First-principles data

We ran DFT-LDA on SrTiO$_{3}$ (perovskite, 4 f.u. cell, 1 Hf in place of Ti) (P2 film in (001) orientation, strained +3% along both in-plane directions, a ≤ b in the pseudocubic basis) (remark: the same calculation in PBEsol on the r2SCAN+rVV10 structure missed its lab check; for one orientation of the dopants; its symmetry isn't settled) and found that its high-frequency dielectric constant along a is 5.27, its clamped-ion permittivity along the b axis is 5.27 and its electronic (ion-clamped) permittivity along c is 5.54. When an anatase TiO$_{2}$ supercell of 12 formula units with 2 Ti replaced by Y and 1 O vacancy (space group P1, fully optimized lattice, most stable atomic arrangement found, axes referred to ideal anatase with a ≤ b) is calculated with DFT-LDA (remark: the same calculation in PBEsol on the r2SCAN+rVV10 structure missed its lab check), the high-frequency dielectric constant along a is 5.94, the clamped-ion permittivity along the b axis is 5.45 and the electronic (ion-clamped) permittivity along c is 5.42. We ran DFT (PBEsol) on rutile TiO$_{2}$ with 1 Ti replaced by Si in a supercell of 8 formula units ((101) thin film with in-plane lattice fixed to that of RuO$_{2}$, P-1 structure, axes as in undistorted rutile) (remark: the same calculation in PBEsol on the r2SCAN+rVV10 structure missed its lab check) and found that its high-frequency dielectric constant along a is 6.77, its clamped-ion permittivity along the b axis is 6.60 and its electronic (ion-clamped) permittivity along c is 8.00. When a (001) superlattice of rutile TiO2 and GeO2 (7 and 1 cation planes in turn, stress-free, space group C2/m, the ideal rutile cell's axes a ≤ b) is calculated with DFT-LDA (remark: the same calculation in PBEsol on the r2SCAN+rVV10 structure missed its lab check), the high-frequency dielectric constant along a is 6.97, the clamped-ion permittivity along the b axis is 6.97 and the electronic (ion-clamped) permittivity along c is 8.23. When TiO$_{2}$:Al,Ta (rutile, 1 Al_Ti + 1 Ta_Ti in 8 f.u.) (coherent (110) epitaxy on IrO$_{2}$, most stable of the configurations tested, Cm, axes in the ideal rutile setting with a ≤ b) is calculated with DFT (PBEsol) (remark: the same calculation in PBEsol on the r2SCAN+rVV10 structure missed its lab check; for one orientation of the dopants), the high-frequency dielectric constant along a is 6.54, the clamped-ion permittivity along the b axis is 6.54 and the electronic (ion-clamped) permittivity along c is 7.06. When rutile TiO$_{2}$ with 6 Ti replaced by Sn in a supercell of 8 formula units (single quasirandom supercell relaxed to zero stress, Imm2, referred to the ideal rutile cell with a ≤ b) is calculated with DFT-LDA (remark: the same calculation in PBEsol on the r2SCAN+rVV10 structure missed its lab check), the high-frequency dielectric constant along a is 4.94, the clamped-ion permittivity along the b axis is 4.94 and the electronic (ion-clamped) permittivity along c is 5.53. When the rutile modification of TiO$_{2}$ (film orientation: (111), imposed fraction of misfit to RhO$_{2}$: 25%, space group: C2/m, axes: ideal rutile with a ≤ b) is calculated with PBEsol on r2SCAN+rVV10 geometries (remark: this method missed its lab check; its symmetry isn't settled), the high-frequency dielectric constant along a is 7.42, the clamped-ion permittivity along the b axis is 7.42 and the electronic (ion-clamped) permittivity along c is 8.82. We ran DFT (PBEsol) on rutile TiO2 ((111) film strained 50% of the way to the lattice of MoO2, space group C2/c, the ideal rutile cell's axes a ≤ b) (remark: the same calculation in PBEsol on the r2SCAN+rVV10 structure missed its lab check) and found that its high-frequency dielectric constant along a is 6.80, its clamped-ion permittivity along the b axis is 6.80 and its electronic (ion-clamped) permittivity along c is 8.52. We ran DFT-LDA on rs-MgO (16-f.u. supercell, 1 Mg replaced with Be) ((111) film at -1% biaxial strain, space group Cm, pseudocubic axes a ≤ b ≤ c) (remark: the same calculation in PBEsol on the r2SCAN+rVV10 structure missed its lab check) and found that its high-frequency dielectric constant along a is 3.12, its clamped-ion permittivity along the b axis is 3.12 and its electronic (ion-clamped) permittivity along c is 3.13. We ran DFT (PBEsol) on rutile TiO$_{2}$ with 1 Ti replaced by Al and 1 O by Cl in a supercell of 16 formula units (most stable configuration found, cell and ions fully relaxed, Cm symmetry, ideal rutile axes (a ≤ b)) (remark: the same calculation in PBEsol on the r2SCAN+rVV10 structure missed its lab check; the rutile cell can't hold a distortion that may lower it) and found that its high-frequency dielectric constant along a is 6.58, its clamped-ion permittivity along the b axis is 6.58 and its electronic (ion-clamped) permittivity along c is 8.10. When a superlattice of alternating (001) layers of rock-salt MgO and BeO (period of 3 + 1 cation layers, stress-free P21 structure, a ≤ b in pseudocubic notation) is calculated with PBEsol on r2SCAN+rVV10 geometries (remark: this method missed its lab check; functionals give different space groups), the high-frequency dielectric constant along a is 3.14, the clamped-ion permittivity along the b axis is 3.16 and the electronic (ion-clamped) permittivity along c is 3.24. When a (101) superlattice of rutile TiO2 and GeO2 (1 and 1 cation planes in turn, stress-free, space group P21/c, the ideal rutile cell's axes) is calculated with DFT-LDA (remark: the same calculation in PBEsol on the r2SCAN+rVV10 structure missed its lab check), the high-frequency dielectric constant along a is 5.89, the clamped-ion permittivity along the b axis is 5.90 and the electronic (ion-clamped) permittivity along c is 6.68.